| Crystal | Space group | System | Functional | Remark | Electron affinity [eV] | experiment |
|---|---|---|---|---|---|---|
| Pb2Ti3O8 | C2/m | (110) surface, 5.3 Å film | PBEsol | - | 2.90 | - |
| Mg2PbS3 (11-20) | P-3m1 | t_film = 7.6 Å | HLE17 | - | 3.84 | - |
| HfZr2S6 | P-31m | two-dimensional crystal, number of layers: 1 | HSEsol | - | 5.11 | - |
| ThCuPO | P4/nmm | (100) surface, 7.7 Å film | r²SCAN | - | 3.04 | - |
| InGa4N2As3 (11-20) | R3m | t_film = 5.6 Å | LDA | doubtful: the cell's symmetry or starting geometry may have kept it from a lower structure | 4.55 | - |
| KNa2P (110) | Fm-3m | t_film = 12.7 Å | LDA | - | 2.36 | - |
| Mg2HgZn2Se5 (11-20) | R3m | t_film = 8.3 Å | r²SCAN | - | 3.95 | - |
| ZnBi2O4 | C2/m | (010) surface, 3.4 Å film | r²SCAN | - | 3.49 | - |
| Li4ZnN2 (11-20) | R-3m | t_film = 3.6 Å | r²SCAN | - | 2.00 | - |
| Sb2SSeTe | Cm | sheet, 1 layer | rVV10 | doubtful | 5.15 | - |
| ZrS2Br2 | C2/m | sheet, 1 layer | r2SCAN+D3(BJ) | - | 4.54 | - |
| ZnGaNO (010) | Pmc21 | t_film = 11.2 Å | HSE06 | - | 4.05 | - |
| Mg3BN3 (110) | P4/mmm | t_film = 4.4 Å | PBEsol | - | 3.25 | - |
| HgPo | P3121 | (10-10) surface, 5.3 Å film | r²SCAN | - | 3.93 | - |
| ZrSnO4 (010) | C2/c | t_film = 10.6 Å | HISS | - | 3.72 | - |
| CdSn4Se5 (110) | I4/m | t_film = 13.2 Å | TM | - | 3.71 | - |
| Cs2InBiI6 | R-3 | (10-10) surface, 7.7 Å film | r2SCAN+D3(BJ) | - | 3.93 | - |
| post-perovskite MgGeO3 (110) | - | t_film = 5.4 Å | PBEsol | - | 3.78 | - |
| InGa5N6 (100) | C2 | t_film = 9.7 Å | r²SCAN | - | 4.45 | - |
| ordered PbS0.2Te0.8 (010) | C2/m | t_film = 4.5 Å | r2SCAN+rVV10 | - | 3.39 | - |
| ordered Cd0.4Zn0.6S (010) | Cm | t_film = 7.8 Å | PBEsol | - | 3.97 | - |
| ZrTi2SnSe8 | - | sheet | HSE06 | - | 5.62 | - |
| Y2PbTe4 (001) | C2/m | t_film = 20.4 Å | r²SCAN | - | 4.95 | - |
| SrBe2P2 (100) | I4/mmm | t_film = 9.1 Å | LDA | - | 4.16 | - |
| Bi3SbS6 | - | (110) thin film, ~8 Å thick, indexed on the ordered crystal's axes, outermost S replaced by Te | mTASK | - | 4.12 | - |
| Bi2O2BrI | P4mm | two-dimensional crystal, number of layers: 1 | mTASK | doubtful | 4.03 | - |
| Ag5Te2Se | C2/c | (110) surface, 8.7 Å film | r²SCAN | - | 5.30 | - |
| corundum-type Ga2O3 (0001) | - | t_film = 6.7 Å | PBEsol | - | 4.09 | Ga2O3 (β): electron affinity 4 eV (bulk) |
| Sc2InAlN4 (110) | P4mm | t_film = 8.9 Å | HISS | - | 2.08 | - |
| HfSn2S6 | P-31m | two-dimensional crystal, 2-layer | LDA | - | 6.11 | - |
| Ra2AsI (11-20) | R-3m | t_film = 7.4 Å | r2SCAN+D3(BJ)-ATM | - | 2.30 | - |
| Hf5SSe8Te | Cm | two-dimensional crystal, number of layers: 1 | LDA | - | 5.23 | - |